First-principles data

- Zr2CS MAX phase, neutral C vacancy, periodic cell with 32 atoms: rev-vdW-DF2 (remark: doubtful) DOS within ~0.4 eV of E_F 0.348 states/eV per atom
- V3B2 (P4/mbm, No. 127), (100) surface, 8.6 Å thick film: LDA (remark: doubtful: it includes the strain energy of another functional's geometry) E_surf 4.47 J/m2
- Bi2TeSSe (Pm, No. 6): RPBE+D3 hole eff. mass (directional harmonic avg.) 0.276 m₀, ΔE_mix vs. P2/m Bi2Te2Se and P2/m Bi2S2Se 21.62 meV atom⁻¹
- ordered Cs0.5K0.5TlF3 (F-43m, No. 216): PET-OMAD-S (machine-learned potential) (remark: doubtful: the cell and its end members may not have kept one structure) ΔE_mix vs. Fm-3m CsTlF3 and Fm-3m KTlF3 0.818 meV atom⁻¹
- In3P2As (Pm, No. 6): GFN1-xTB (tight binding) atomic volume 27.0 Å3/atom
- Hf3SSe5 (P3m1, No. 156), neutral S vacancy, 36-atom supercell, referenced to the pure elements: PET-OMat-S+D3(BJ) (machine-learned potential) formation energy 4.20 eV
- BiSbSe3 (R3m, No. 160): PBE+D3(BJ) atomic volume 27.2 Å3/atom
- fluorite CdF2 (Fm-3m), (110) surface, 9.5 Å film: PBE0@PBE electron affinity 3.63 eV [lab value: CdF2 (fluorite, Fm-3m): electron affinity = 4 eV (single crystal, photoemission yield)]
- ZrTiSi2 (Pmn21): PBE (remark: without LO-TO splitting) highest Γ-point phonon frequency 417 cm⁻¹
- InAl2Sb3 (P3m1, No. 156), neutral Sb on the In site, periodic cell with 24 atoms: LDA mean radial displacement of the defect's first coordination shell (positive outward) 0.156 Å, maximum host-atom displacement 0.305 Å
- Se (C2, No. 5), ε_biaxial = +2%, strain plane (11-20): PBEsol unit-cell edge length a 7.172 Å, lattice parameter b 3.944 Å, unit cell dimension c 5.238 Å
- TaSiC2 (P3m1, No. 156), (11-20) surface, 4.8 Å thick film: r2SCAN (remark: doubtful: it includes the strain energy of another functional's geometry) E_surf 2.27 J/m2
- Pt3Hg (Pm-3m, No. 221), (111) surface, 4.6 Å thick film: r2SCAN vacuum work function 5.16 eV
- ordered Ga0.2Al0.8As0.6Sb0.4 (R3m, No. 160): PET-OMat-S (machine-learned potential) bulk modulus 57 GPa
- CoNiCu (P3m1, No. 156), (11-20) surface, 6.2 Å thick film: PBEsol E_surf 2.49 J/m2
- bcc Fe (Im-3m, No. 229), (001) surface, 15.6 Å thick film: PBE vacuum work function 3.93 eV [lab value: work function = 4.4 eV ((001) face, approximate value)]
- ZrSSe (P6_3mc, No. 186), neutral Se interstitial, periodic cell with 24 atoms: PBE+D3(BJ) DOS within ~0.4 eV of E_F 0.347 states/eV per atom
- Ge4Si3C (R3m): LDA DOS within ~0.2 eV of E_F 0.083 states/eV per atom
- ordered Sn0.5Ge0.5S0.5Se0.5 (Pm, No. 6), Ga substituting for Ge (next to 3 S), 1/8 substitution: r2SCAN+rVV10 unit-cell edge length a 4.583 Å, lattice parameter b 3.843 Å, unit cell dimension c 10.96 Å, average of the 3 shortest interatomic distances from the doping site 2.467 Å, lattice volume change on a per-atom basis -0.517 %
- ordered K0.75Na0.25Au2 (P3m1, No. 156): PET-MAD-S 1.6 (machine-learned potential) VRH shear modulus G 22.48 GPa, isotropic Young's modulus in the Voigt–Reuss–Hill (VRH) scheme 60.23 GPa, ω_max(Γ) of the simulation cell 165.9 cm⁻¹, ΔE_mix vs. P63/mmc KAu2 and P63/mmc NaAu2 8.551 meV atom⁻¹, Hill-averaged Poisson ratio 0.340, aggregate compressional wave velocity V_P 2.948 km/s
- Ge5C (P3m1, No. 156), (11-20) surface, 7.5 Å thick film: r2SCAN E_surf 0.77 J/m2
- Nb3Mo4 (C2/m): PBE unit-cell edge length a 10.23 Å, lattice parameter b 3.209 Å, unit cell dimension c 7.181 Å, volumetric mass density 9.420 g/cm³, nearest-neighbor distance averaged over all atoms 2.758 Å, ∠(a, c) of the conventional cell 97.87 degrees
- BiRuO3 (R3c, No. 161): AM05 calculated bandgap 0.00 eV
- RuIr5 (C2/m, No. 12): LDA DOS within ~0.2 eV of E_F 0.828 states/eV per atom
- AgTlSe (Pnma, No. 62), (010) surface, 6.9 Å thick film: PBE0@PBE calculated bandgap 2.35 eV
- B2 RuAl (Pm-3m), (110) surface, 6.3 Å film: LDA nearest-neighbor distance averaged over all atoms 2.539 Å, film thickness t from the outermost nuclear positions 4.161 Å, separation of the closest pair of atoms 2.526 Å
- HfSSe (P-3m1, No. 164): LDA calculated minimum direct band gap 1.343 eV
- Cu3Al4 (C2/m): PBE unit-cell edge length a 8.727 Å, lattice parameter b 2.883 Å, unit cell dimension c 7.928 Å
- gamma-GaSe (R3m, No. 160), free-standing 2D crystal, thickness 1 layer: PBE electron affinity 3.83 eV [lab value: GaSe (phase not stated): electron affinity = 3.35 eV]
- NbWSi4 (P2_1/m, No. 11), (010) surface, 6.9 Å thick film: PBEsol nearest-neighbor distance averaged over all atoms 2.562 Å, film thickness t from the outermost nuclear positions 4.681 Å, separation of the closest pair of atoms 2.492 Å
- TiNbRuAl2 (I4mm), (110) surface, 8.7 Å film: r2SCAN E_surf 1.94 J/m2
- Mg3CdZn4S8 (Pm), Al substituting for Zn (site 3 of 4), 12.5% Al: PBE unit-cell edge length a 6.856 Å, lattice parameter b 3.990 Å, unit cell dimension c 12.97 Å, average of the 4 shortest interatomic distances from the doping site 2.318 Å, lattice volume change on a per-atom basis 0.955 %